DFT results

* Zr₃Hf₃S₂Se₁₀ (Cm, No. 8): B3LYP (remark: doubtful: it includes the strain energy of another functional's geometry) mixing energy relative to Zr₃SSe₅ and Hf₃SSe₅ in the P31m structure 0.591 meV/atom
* HfZr5S2Se10 (P1): B3LYP (remark: doubtful: it includes the strain energy of another functional's geometry) mixing energy relative to Zr₃SSe₅ and Hf₃SSe₅ in the P31m structure 0.137 meV/atom